| Compound | Space group | Method | Result |
|---|---|---|---|
| tetragonal Zn₃TeN₄ | I-42m, tetragonal | PET-OMat-S (machine-learned potential) | frequency of the lowest Γ-point optical mode (negative values denote imaginary frequencies) 139.3 cm-1 |
| trigonal platinum arsenide PtAs | P-3m1, trigonal | r²SCAN | unit-cell parameter a 3.837 angstrom; unit cell dimension c 6.085 angstrom; density 11.56 g/cm³; average distance from each atom to its closest neighbor 2.412 angstrom |